Computed values

SrPt4As6 (space group C2/c), Te_As (site 1 of 3), sublattice concentration 1/24; GGA-PBEsol; substitution energy: 0.65 eV